First-principles data

When a suspended (100)-oriented film, 1.5 nm in thickness, of Nb3Al (triniobium aluminide) in Pm-3n (11 atomic layers, both faces Al/Nb-terminated, 300 K, current along the more conductive in-plane <100> axis) is calculated with PBEsol on rescaled r2SCAN geometries (remark: not checked against measurements; functionals differ widely on its moments), the ballistic conductance per unit width for a Fermi level shift of -0.2 eV is 8.08 G₀/nm, the ballistic conductance per unit width for a Fermi level shift of -0.1 eV is 7.65 G₀/nm, the ballistic conductance per unit width for a Fermi level shift of +0.1 eV is 6.94 G₀/nm and the ballistic conductance per unit width for a Fermi level shift of +0.2 eV is 7.11 G₀/nm.
We ran DFT (r2SCAN) on a free-standing 0.36 nm thick (101) film of Os2Al3 in I4/mmm (6 atomic layers, both faces Al-terminated and cut 0.59 Å above the next Al layer, 300 K, current along [010]) (remark: not checked against measurements) and found that its ballistic conductance per unit width for a Fermi level shift of -0.2 eV is 1.72 G₀/nm, its ballistic conductance per unit width for a Fermi level shift of -0.1 eV is 2.62 G₀/nm, its ballistic conductance per unit width for a Fermi level shift of +0.1 eV is 2.28 G₀/nm and its ballistic conductance per unit width for a Fermi level shift of +0.2 eV is 1.52 G₀/nm.
We ran PBEsol + non-self-consistent spin-orbit coupling on rescaled r2SCAN geometries on a free-standing 1.19 nm thick (110) film of ZrSi2 in Cmcm (20 atomic layers, both faces Si-terminated and cut 0.37 Å above the next Si layer, 300 K, current along [001]) (remark: not checked against measurements) and found that its ballistic conductance per unit width for a Fermi level shift of -0.2 eV is 4.34 G₀/nm, its ballistic conductance per unit width for a Fermi level shift of -0.1 eV is 3.59 G₀/nm, its ballistic conductance per unit width for a Fermi level shift of +0.1 eV is 4.38 G₀/nm and its ballistic conductance per unit width for a Fermi level shift of +0.2 eV is 4.41 G₀/nm.
When a free-standing 0.47 nm thick (112) film of Al3Hf in I4/mmm (D022 structure, 2 atomic layers, 300 K, current along [11-1]) is calculated with DFT (r2SCAN) (remark: not checked against measurements), the ballistic conductance per unit width for a Fermi level shift of -0.2 eV is 2.73 G₀/nm, the ballistic conductance per unit width for a Fermi level shift of -0.1 eV is 2.14 G₀/nm, the ballistic conductance per unit width for a Fermi level shift of +0.1 eV is 2.50 G₀/nm and the ballistic conductance per unit width for a Fermi level shift of +0.2 eV is 2.66 G₀/nm.
We ran DFT (r2SCAN) on a free-standing 2.99 nm thick (0001) film of Ru in P63/mmc (14 atomic layers, with 7.9 F atoms/nm² adsorbed in an ordered layer on the top face, 300 K, current along [11-20]) (remark: not checked against measurements) and found that its ballistic conductance per unit width G/W is 52.3 G₀/nm, its Sharvin conductance per unit area is 1.36 ×10¹⁵ S/m², its ballistic conductance per unit area relative to bulk is 0.931, its σ/σ_bulk (same constant τ) is 0.749 and its ballistic conductance ratio G/G_clean (same crystallographic direction) is 0.903.
When a free-standing 1.28 nm thick (100) film of NiSi in Pnma (20 atomic layers, both faces Si-terminated and cut 0.87 Å above the next Ni layer, with 5.4 O atoms/nm² adsorbed in an ordered layer on the top face, 300 K, current along [010]) is calculated with RPBE on rescaled r2SCAN geometries (remark: not checked against measurements), the ballistic conductance per unit width for a Fermi level shift of -0.2 eV is 9.14 G₀/nm, the ballistic conductance per unit width for a Fermi level shift of -0.1 eV is 8.85 G₀/nm, the ballistic conductance per unit width for a Fermi level shift of +0.1 eV is 7.76 G₀/nm and the ballistic conductance per unit width for a Fermi level shift of +0.2 eV is 8.57 G₀/nm.
When a suspended (110)-oriented film, 1.16 nm in thickness, of intermetallic Al2Sc in Fd-3m (9 atomic layers, both faces Al-terminated, 300 K, current along [001]) is calculated with DFT (r2SCAN) (remark: not checked against measurements), the ballistic conductance per unit width G/W is 5.44 G₀/nm, the Sharvin conductance per unit area is 0.364 ×10¹⁵ S/m², the ballistic conductance per unit area relative to bulk is 0.682 and the σ/σ_bulk (same constant τ) is 0.429.
When a free-standing 0.38 nm thick (101) film of W2N in I41/amd (6 atomic layers, both faces W-terminated and cut 0.94 Å above the next N/W layer, 300 K, current along [1-1-1]) is calculated with PBEsol + non-self-consistent spin-orbit coupling on rescaled r2SCAN geometries (remark: not checked against measurements), the ballistic conductance per unit width for a Fermi level shift of -0.2 eV is 4.08 G₀/nm, the ballistic conductance per unit width for a Fermi level shift of -0.1 eV is 4.26 G₀/nm, the ballistic conductance per unit width for a Fermi level shift of +0.1 eV is 4.94 G₀/nm and the ballistic conductance per unit width for a Fermi level shift of +0.2 eV is 5.01 G₀/nm.
When a free-standing 0.97 nm thick (010) film of HfSi2 in Cmcm (6 atomic layers, both faces Si-terminated and cut 2.10 Å above the next Hf layer, 300 K, current along [100]) is calculated with DFT (r2SCAN) (remark: not checked against measurements), the ballistic conductance per unit width G/W is 10.7 G₀/nm, the Sharvin conductance per unit area is 0.856 ×10¹⁵ S/m², the ballistic conductance per unit area relative to bulk is 2.34 and the σ/σ_bulk (same constant τ) is 1.72.
When a suspended (0001)-oriented film, 1.93 nm in thickness, of intermetallic Al3Ir in P6_3/mmc (15 atomic layers, both faces Al-terminated and cut 1.32 Å above the next Al/Ir layer, 300 K, current along [11-20]) is calculated with RPBE on rescaled r2SCAN geometries (remark: not checked against measurements), the ballistic conductance per unit width G/W is 8.56 G₀/nm, the Sharvin conductance per unit area is 0.339 ×10¹⁵ S/m², the ballistic conductance per unit area relative to bulk is 1.31, the σ/σ_bulk (same constant τ) is 1.39 and the majority-spin ballistic conductance fraction G_maj/(G_maj + G_min) is 61 %.
When a suspended (101)-oriented film, 1.19 nm in thickness, of MoSi2 (molybdenum disilicide) in I4/mmm (12 atomic layers, both faces Si-terminated and cut 0.99 Å above the next Mo layer, with 7.4 N atoms/nm² adsorbed in an ordered layer on the top face, 300 K, current along [010]) is calculated with DFT (r2SCAN) (remark: not checked against measurements; partly reconstructed from the ideal cut), the ballistic conductance per unit width for a Fermi level shift of -0.2 eV is 7.66 G₀/nm, the ballistic conductance per unit width for a Fermi level shift of -0.1 eV is 5.91 G₀/nm, the ballistic conductance per unit width for a Fermi level shift of +0.1 eV is 5.07 G₀/nm and the ballistic conductance per unit width for a Fermi level shift of +0.2 eV is 4.33 G₀/nm.
When a suspended (110)-oriented film, 0.73 nm in thickness, of Ta2Si (ditantalum silicide) in I4/mcm (7 atomic layers, both faces Ta-terminated and cut 0.75 Å above the next Si layer, 300 K, current along [001]) is calculated with PBEsol + non-self-consistent spin-orbit coupling on rescaled r2SCAN geometries (remark: not checked against measurements), the ballistic conductance per unit width G/W is 5.10 G₀/nm, the Sharvin conductance per unit area is 0.546 ×10¹⁵ S/m², the ballistic conductance per unit area relative to bulk is 1.68 and the σ/σ_bulk (same constant τ) is 1.57.